Simulation summary

We ran r²SCAN on the (022̄1) Al₃VO₇ surface (space group R3) and found that its specific surface energy is 1.22 J m⁻².
When Ti₂MoAs₅ (space group Cm) is calculated with r²SCAN+rVV10, the formation enthalpy is -0.57 eV/atom.
We ran r²SCAN on Mo₄O₅ (space group I4₁/amd) and found that its crystallographic density D_x is 7.27 g/cm³, its signed distance to the hull of all other phases (positive above) is 48 meV/atom, its cohesive energy of the solid is 5.79 eV/atom and its density of states at the Fermi level is 0.11 per eV per atom.
When Ca₁₀Cr₆BO₂₆ (space group P1̄) is calculated with r²SCAN, the crystallographic density D_x is 3.35 g/cm³, the signed distance to the hull of all other phases (positive above) is 33 meV/atom, the cohesive energy of the solid is 5.56 eV/atom and the density of states at the Fermi level is 0.22 per eV per atom.
When alpha-niobium dioxide (space group I4₁/a) (no spin) is calculated with r²SCAN+rVV10, the formation enthalpy is -2.83 eV/atom. Experimentally, NbO2 (I41/a) has a formation enthalpy of -796.2 kJ/mol (298 K).
When GeNbO (space group Cmcm) is calculated with r²SCAN, the net magnetic moment μ is 0.00 μ_B/atom.
We ran r²SCAN+U+rVV10 on Cs₃FeI₅ (space group Cmmm) and found that its largest site-resolved magnetic moment is 3.58 μ_B, its μ_0M_s is 0.00 T and its energy advantage of parallel spin alignment over the best alternative arrangement is -6 meV per magnetic atom.
We ran r²SCAN+U on CuFeO2 (space group Amm2) and found that its net magnetization after relaxing the spin orientations is 0.00 T and its m_net per magnetic atom (spins free to rotate) is 0.00 μ_B.
We ran r²SCAN on the (001) CaBe₄CN₂ surface (space group P4/mmm) (remark: may be polar) and found that its specific surface energy is 3.63 J m⁻².
When As2Se2S (space group C2/m) is calculated with G0W0 with spin-orbit coupling, the theoretical electronic band gap is 1.11 eV. Experimentally, As2Se2S (amorphous) has an optical gap of 1.62 eV (298 K, glass; edge at 15% transmission, 0.178 cm thick (absorption about 8 cm-1), optical transmission).
We ran r²SCAN+U on GaTi₃O₆ (space group Cmmm) and found that its crystallographic density D_x is 4.09 g/cm³, its signed distance to the hull of all other phases (positive above) is 53 meV/atom and its density of states at the Fermi level is 0.10 per eV per atom.
When Sc₃MoN₄ (space group C2) is calculated with r²SCAN, the atomic volume is 10.9 Å3/atom.